DFT results

r2SCAN run on intermetallic Sr2Ir3Zn14 (space group R-3m, no. 166) finished: magnetic moment per atom = 0.00 μ_B/atom
HSEsol run on Zr4I5Br3 (space group Pm, no. 6) finished: magnetic moment per atom = 0.00 μ_B/atom
HSE06 run on Li2MgSi (space group P-43m) finished: magnetic moment per atom = 0.00 μ_B/atom
PBE run on rubidium lithium chromium oxide (RbLiCrO4) (space group P6_3, no. 173) finished: magnetic moment per atom = 0.00 μ_B/atom
PBE run on GeSi2O6 (space group I-42m, no. 121) finished: magnetic moment per atom = 0.00 μ_B/atom
PBE run on intermetallic Fe6Rh9Sn5 (space group I-4, no. 82) finished: magnetic moment per atom = 1.03 μ_B/atom
r2SCAN run on YAlB4 (space group Cmmm) finished: magnetic moment per atom = 0.00 μ_B/atom
r²SCAN+rVV10 run on NbI3Br (space group C2/m) finished: magnetic moment per atom = 0.00 μ_B/atom
r2SCAN run on MgTi2Rh5Pd4 (space group Pmm2) finished: magnetic moment per atom = 0.00 μ_B/atom
r2SCAN run on yttrium platinum silicide (YPtSi) (space group Imm2, no. 44) finished: magnetic moment per atom = 0.00 μ_B/atom
r2SCAN run on intermetallic TiNbV (space group P4/nmm, no. 129) finished: magnetic moment per atom = 0.00 μ_B/atom
r2SCAN run on Fe11Co3Pd2 (space group Pm-3m) finished: magnetic moment per atom = 2.38 μ_B/atom